Computed values

Crystal	Symmetry	Theory	Remark	Energy of mixing from SnO2 and SiO2 in the P42/mnm structure [meV/atom]
SnSiO4	I41md	rigid-ion Morse (force field)	doubtful: the cell and its end members may not have kept one structure	109